Si (silicon), substitutional Mn atom, charge +1, spin 1, about Td symmetry, nucleus: Si with 4 Si at 2.36 Å, 5.95 Å from the atom with the most spin, mean of 12 alike by PBEsol on HSE06 geometries (remark: may be spin-contaminated) -> atomic spin population (Voronoi partitioning) -0.014 electrons
monoclinic hafnium oxide, defect pair of Ti substituting for Hf and a H interstitial, charge 0, spin 1/2, about C1 symmetry, nucleus: Hf with 7 O at 2.04 to 2.24 Å, 3.51 Å from the atom with the most spin by r²SCAN on HSE06 geometries -> atomic spin population (Voronoi partitioning) 0.002 electrons
InGaZnO4 (IGZO) in P2/m, Tc substituting for Ga, Ga and Zn ordered in rows, charge +3, spin 1/2, about Cs symmetry, nucleus: Tc with 5 O at 1.76 to 2.11 Å, part of the defect and with the most spin by HSE06 -> atomic spin population (Voronoi partitioning) 0.703 electrons, s contribution to the site's PAW-sphere spin magnetisation 0.003 electrons, site-projected net spin of p character (PAW sphere) -0.001 electrons, d contribution to the site's PAW-sphere spin magnetisation 0.685 electrons, f-electron spin density integrated over the atomic PAW sphere 0.001 electrons
hexagonal lanthanum oxide in P-3m1, La-site vacancy, charge 0, spin 1/2, about C1 symmetry, nucleus: La with 7 O at 2.28 to 2.79 Å, 2.63 Å from the atom with the most spin by HSE06 (remark: a lower, rearranged state exists; the state is in doubt) -> atomic spin population (Voronoi partitioning) -0.005 electrons, site-projected net spin of p character (PAW sphere) -0.001 electrons, d contribution to the site's PAW-sphere spin magnetisation -0.002 electrons, f-electron spin density integrated over the atomic PAW sphere -0.001 electrons
beta-silicon nitride in P63/m, defect pair of C substituting for N and P substituting for Si, charge +1, spin 1/2, on the N site with 3 Si at a mean 1.73 Å, about Cs symmetry, nucleus: Si with 3 N at 1.72 to 1.73 Å and 1 C at 1.84 Å, 1.84 Å from the atom with the most spin, mean of 2 alike by DD-PBE0 on HSE06 geometries -> atomic spin population (Voronoi partitioning) 0.009 electrons
4H-silicon carbide, W interstitial, 4H polytype, charge +3, spin 1/2, about Cs symmetry, nucleus: Si with 4 C at 1.83 to 1.99 Å and 1 W at 2.50 Å, 2.5 Å from the atom with the most spin, mean of 2 alike by PBEsol on HSE06 geometries -> atomic spin population (Voronoi partitioning) 0.030 electrons
alpha-quartz silica, defect pair of C substituting for O and P substituting for Si, charge +1, spin 1, about C1 symmetry, nucleus: Si with 3 O at 1.60 to 1.61 Å and 1 C at 1.82 Å, 1.82 Å from the atom with the most spin by r²SCAN on HSE06 geometries -> atomic spin population (Voronoi partitioning) 0.009 electrons
zinc-blende SiGe, B interstitial, an ordered alloy, charge 0, spin 1/2, about Cs symmetry, nucleus: Si with 1 B at 1.96 Å and 3 Ge at 2.38 to 2.47 Å, 2.92 Å from the atom with the most spin by PBEsol on HSE06 geometries (remark: this charge is never the stable one) -> atomic spin population (Voronoi partitioning) 0.019 electrons
C (carbon) in Fd-3m, substitutional Cl atom, charge +1, spin 1, about C2v symmetry, nucleus: Cl with 4 C at 1.69 to 2.03 Å, part of the defect, 2.03 Å from the atom with the most spin by PBEsol on HSE06 geometries -> atomic spin population (Voronoi partitioning) 0.288 electrons
Si2N2O (disilicon dinitride oxide) in Cmc21, defect pair of Al substituting for Si and a H interstitial, charge -1, spin 1/2, about C1 symmetry, nucleus: Si with 1 O at 1.62 Å and 3 N at 1.71 to 1.73 Å, 2.89 Å from the atom with the most spin by PBEsol on HSE06 geometries (remark: this charge is never the stable one) -> atomic spin population (Voronoi partitioning) 0.000 electrons
corundum (alumina), Cu substituting for Al, charge +1, spin 1/2, about C1 symmetry, nucleus: Cu with 6 O at 1.86 to 1.99 Å, part of the defect and with the most spin by HSE06 -> atomic spin population (Voronoi partitioning) 0.501 electrons, s contribution to the site's PAW-sphere spin magnetisation -0.007 electrons, site-projected net spin of p character (PAW sphere) -0.008 electrons, d contribution to the site's PAW-sphere spin magnetisation 0.516 electrons
monoclinic ZrO2 in P21/c, C on O's site next to a vacancy of O, charge -1, spin 1/2, on the O site with 4 Zr at a mean 2.21 Å and the O site with 3 Zr at a mean 2.09 Å, about C1 symmetry, nucleus: Zr with 5 O at 2.07 to 2.32 Å and 1 C at 2.10 Å, 3.47 Å from the atom with the most spin by PBEsol on HSE06 geometries -> atomic spin population (Voronoi partitioning) 0.161 electrons